compound	symmetry	theory	average volume per atom [A^3/atom]
cubic AuCd4	#229	DFT-r2SCAN	25.1